First-principles data

Within PBE+D3(BJ), Al$_2$TeSe (R3m) (+0.75% [11$\bar{2}$0]/[0001] shear strain) is found to have a mean nearest-neighbour distance of 2.548 Å, a minimum first-shell distance around Se of 2.505 Å and a largest Se–ligand distance in the first coordination shell of 2.505 Å.

TiIrO$_4$ (Cmmm) (+5.4% [010]/[100] shear strain) was studied in PBE, where its mean nearest-neighbour distance equals 1.989 Å, its minimum first-shell distance around O equals 1.987 Å and its largest O–ligand distance in the first coordination shell equals 2.001 Å.

ZrSiO$_4$ (P2$_1$) (with the lattice vectors of GeSiO$_4$) was studied in PBEsol, where its mean nearest-neighbour distance equals 1.732 Å and its ⟨d⟩ from the Zr site to its 4 NNs equals 1.961 Å.

tantalum molybdenum rhenium sulfide (TaMo₂ReS₈) (No. 25) (+2% biaxial strain parallel to (010), zero out-of-plane strain) was studied in PBE+D3(BJ), where its mean nearest-neighbour distance equals 2.414 Å, its minimum first-shell distance around S equals 2.401 Å and its largest S–ligand distance in the first coordination shell equals 2.461 Å.

Within PBE, Mn$_2$FeZnC (P4/mmm) ([001] axis strained by +1.6%, remaining dimensions unchanged) is found to have a mean nearest-neighbour distance of 2.083 Å, a minimum first-shell distance around C of 1.907 Å and a largest C–ligand distance in the first coordination shell of 1.940 Å.

Within LDA, a sheet of Zr$_2$VSe$_6$ is found to have a mean nearest-neighbour distance of 2.532 Å, a thickness between the outermost atoms of 3.157 Å, an a of 6.152 Å and a ⟨d⟩ from the V site to its 6 NNs of 2.504 Å.

Cs$_5$ClBr$_4$ (I4/m) (+3% [100]/[001] shear strain) was studied in PBEsol, where its mean nearest-neighbour distance equals 3.516 Å, its minimum first-shell distance around Cs equals 3.475 Å and its largest Cs–ligand distance in the first coordination shell equals 3.624 Å.

SnGeSSe (Pm) (+0.75% [010]/[100] shear strain) was studied in rev-vdW-DF2, where its mean nearest-neighbour distance equals 2.592 Å, its minimum first-shell distance around Se equals 2.613 Å and its largest Se–ligand distance in the first coordination shell equals 2.809 Å.

Within PBEsol, D022 NbAl$_3$ (+2.25% equibiaxial strain in (001), other strain components zero) is found to have a mean nearest-neighbour distance of 2.766 Å, a minimum first-shell distance around Al of 2.766 Å and a largest Al–ligand distance in the first coordination shell of 2.901 Å.

Within PBE, InAs (P6$_3$mc) (with the lattice vectors of InSb) is found to have a mean nearest-neighbour distance of 2.856 Å and a ⟨d⟩ from the As site to its 4 NNs of 2.862 Å.

LaSc$_2$BO$_6$ (R32) (with the lattice vectors of LaIn$_2$BO$_6$) was studied in PBE, where its mean nearest-neighbour distance equals 1.822 Å and its ⟨d⟩ from the Sc site to its 6 NNs equals 2.234 Å.

Within PBE, MoAs2 (C2/m) (on the lattice of NbAs2) is found to have a mean nearest-neighbour distance of 2.635 Å and a ⟨d⟩ from the Mo site to its 11 NNs of 2.865 Å.

A sheet of PtPI (isotropic in-plane strain of +1%) was studied in PBEsol, where its mean nearest-neighbour distance equals 2.541 Å, its thickness between the outermost atoms equals 2.995 Å, its minimum first-shell distance around I equals 2.793 Å and its largest I–ligand distance in the first coordination shell equals 2.793 Å.

Within PBE, TaSiC$_2$ (P3m1) (+1% equibiaxial strain in (0001), other strain components zero) is found to have a mean nearest-neighbour distance of 1.979 Å, a minimum first-shell distance around Ta of 2.053 Å and a largest Ta–ligand distance in the first coordination shell of 2.174 Å.

Fe$_3$Co$_2$Pt (Imma) (+1% equibiaxial strain in (001), other strain components zero) was studied in PBE, where its mean nearest-neighbour distance equals 2.489 Å, its minimum first-shell distance around Co equals 2.456 Å and its largest Co–ligand distance in the first coordination shell equals 2.833 Å.

Within PBEsol, SrCa$_6$Cd (P4/mmm) (+1.6% equibiaxial strain in (001), other strain components zero) is found to have a mean nearest-neighbour distance of 3.608 Å, a minimum first-shell distance around Cd of 3.491 Å and a largest Cd–ligand distance in the first coordination shell of 3.491 Å.